Calculations on an amorphous Si2N2O surface (NH2: 1.7 nm⁻², OH: 3.4 nm⁻², NH: 3.4 nm⁻²) with adsorbed Mo(CO)6 (molecularly adsorbed at 0.85 per nm²) with rev-vdW-DF2//r²SCAN+rVV10 (remark: not checked against measurements; one small patch, and a learned potential made the glass; the surface is metastable, as it has a lower form) yield an E_slab+ads − E_slab − E_ads,free of -0.49 eV. Calculations on the methanol/Al(111) adsorption system with a clean substrate surface (molecularly adsorbed at 0.91 per nm²) with RPBE (remark: the same calculation in r2SCAN+rVV10 missed its lab check) yield an E_slab+ads − E_slab − E_ads,free of -0.11 eV.